Crystal	Space group	Case	Theory	Remark	Result
Mo3Si	Pm-3n	P trapped at a vacancy of Si, P neighboring 12 Mo, incl. Si vacancy formation, μ_P from P2(g), μ_Si from pure Si	RPBE on rescaled r2SCAN geometries	not checked against measurements	energy of solution ΔE_sol (ZPE not included) -0.04 eV; solution energy with zero-point vibrational energy (ZPVE) evaluated at the r2SCAN level -0.02 eV
VC	Fm-3m	B trapped at a vacancy of V, B with 4 C neighbours, host C displaced off lattice sites, vacancy formation included, B from α-rhombohedral B, removed V referenced to the pure element	r2SCAN+rVV10 on rescaled r2SCAN geometries	not checked against measurements; run without spin, though r2SCAN would give the crystal moments	energy of solution ΔE_sol (ZPE not included) 3.79 eV
HfB2	P6/mmm	Sn_B defect	RPBE on r2SCAN geometries	not checked against measurements; may not be converged with the cell's size	defect formation energy of dissolved Sn, chemical potentials fixed by bulk Sn and bulk B 7.95 eV
Nb2N	P-31m	In_Nb defect, rich limits from the elemental reference phases or the onset of spontaneous vacancy formation, neglecting secondary compound phases	optB86b-vdW on r2SCAN geometries	not checked against measurements	heat of solution of bulk indium at the Nb-rich limit 3.01 eV; heat of solution of bulk indium at the N-rich limit 1.43 eV
amorphous phase of MgAl2O4	-	one Ar atom, lowest-energy site in one cell, centered 2.61 Å from the nearest atom of the pristine glass, shortest contact Ar–O 2.78 Å	rev-vdW-DF2 on r2SCAN+rVV10 geometries	not checked against measurements; a learned potential made the glass	E(host + dissolved gas) − E(host) − E(free gas) 0.64 eV
interstitial Pt in amorphous HfO2	-	total charge +3, EF halfway between the band edges, sample mean over cells with the metal at each cell's lowest-energy site	HSE06 on r2SCAN geometries	not checked against measurements; a learned potential made the glass	solution energy relative to an isolated Pt atom -0.73 eV
NiSi2	Fm-3m	Cr_Si defect, rich limits from the elemental reference phases or the onset of spontaneous vacancy formation, neglecting secondary compound phases	PBEsol on r2SCAN geometries	not checked against measurements	heat of solution of bulk chromium at the Ni-rich limit 0.00 eV; heat of solution of bulk chromium at the Si-rich limit 0.68 eV
Ti2CN	I41/amd	interstitial B, most stable site, B next to 1 N and 2 C and 1 Ti, B taken from α-rhombohedral B	r2SCAN+rVV10 on rescaled r2SCAN geometries	not checked against measurements	energy of solution ΔE_sol (ZPE not included) 3.78 eV
interstitial B in amorphous Ti42Si8N50	-	initially placed in the largest voids and relaxed, averaged over sites	r2SCAN	not checked against measurements; a learned potential made the glass	solution energy relative to bulk B 0.23 eV
Ni3Si	Pm-3m	Y_Ni defect, rich limits from the elemental reference phases or the onset of spontaneous vacancy formation, neglecting secondary compound phases	RPBE on r2SCAN geometries	not checked against measurements	heat of solution of bulk yttrium at the Ni-rich limit 1.96 eV; heat of solution of bulk yttrium at the Si-rich limit 1.39 eV
ZrSi2	Cmcm	B_i defect, kick-out geometry (lowest energy), B in the Si site with the ejected Si nearby, 3 Si neighbours of B, host Si moved off lattice positions, B source B2H6, by-product H2	r2SCAN	not checked against measurements	energy of solution ΔE_sol (ZPE not included) 2.57 eV; solution energy E_sol including zero-point energy 2.21 eV
interstitial Ca in a-SiCN:H with 21 at.% H	-	defect charge 0, energetically preferred site of each cell, arithmetic mean over cells	DD-PBE0 on r2SCAN geometries	not checked against measurements; the glass is a bond-switching model; the guest binds to a flaw of the glass in some cells; the glass settled further in some cells	solution energy relative to an isolated Ca atom -5.06 eV
RuO2	P4_2/mnm	N trapped at a vacancy of O, N neighboring 3 Ru, incl. O vacancy formation, μ_N from N2(g), μ_O from pure O	r2SCAN+rVV10 on rescaled r2SCAN geometries	not checked against measurements; run without spin, though r2SCAN would give the crystal moments	energy of solution ΔE_sol (ZPE not included) 2.46 eV; solution energy with zero-point vibrational energy (ZPVE) evaluated at the r2SCAN level 2.49 eV
interstitial Ag in amorphous GeSe	-	total charge +1, EF halfway between the band edges, sample mean over cells with the metal at each cell's lowest-energy site	r2SCAN+rVV10 on r2SCAN geometries	not checked against measurements; a learned potential made the glass	solution energy relative to bulk Ag 0.11 eV; solution energy relative to an isolated Ag atom -3.07 eV
ZrB2	P6/mmm	Fe_i defect	r2SCAN	not checked against measurements; may not be converged with the cell's size; it pushes an atom of B off its site	solution energy of Fe relative to bulk Fe 7.40 eV
IrO2	P4_2/mnm	Co_i defect	optB86b-vdW on r2SCAN geometries	not checked against measurements	solution energy of Co relative to bulk Co 2.59 eV
Mo3Al	Pm-3n	W on Al's site	r2SCAN	not checked against measurements	defect formation energy of dissolved W, chemical potentials fixed by bulk W and bulk Al 1.89 eV
NiSi	Pnma	Sb on Ni's site, rich limits set by the pure elements or spontaneous vacancies, ignoring other compounds	RPBE on r2SCAN geometries	not checked against measurements	heat of solution of bulk antimony at the Ni-rich limit 4.78 eV; heat of solution of bulk antimony at the Si-rich limit 3.85 eV
an extra Co atom in amorphous Y2Si2O7	-	charge +3, Fermi level at mid-gap, mean over cells' lowest sites	HSE06 on r2SCAN geometries	not checked against measurements; a learned potential made the glass	solution energy relative to an isolated Co atom -1.12 eV
RhAl	Pm-3m	Si_Al defect	RPBE on r2SCAN geometries	not checked against measurements	defect formation energy of dissolved Si, chemical potentials fixed by bulk Si and bulk Al 1.01 eV
an extra Au atom in hydrogenated amorphous silicon carbonitride (SiCN:H) with 39% H	-	charge -1, Fermi level at mid-gap, mean over cells' lowest sites	DD-PBE0 on r2SCAN geometries	not checked against measurements; the glass is a bond-switching model	solution energy relative to an isolated Au atom -1.46 eV
V2N	P-31m	interstitial Be	RPBE on r2SCAN geometries	not checked against measurements	solution energy of Be relative to bulk Be 2.52 eV
amorphous GeO2	-	one N2 molecule, at one cell's lowest site, centred 3.22 Å from the nearest atom of the undisturbed glass, closest contact N to O 3.02 Å	r2SCAN on r2SCAN+rVV10 geometries	not checked against measurements; a learned potential made the glass	E(host + dissolved gas) − E(host) − E(free gas) -0.11 eV
Ag	Fm-3m	Na_Ag defect	optB86b-vdW on r2SCAN geometries	not checked against measurements	solution energy of Na relative to bulk Na 0.05 eV